Calculated properties

When BaPPt (P2₁3) is calculated with r2SCAN+rVV10, the ΔH_f is -1.25 eV/atom.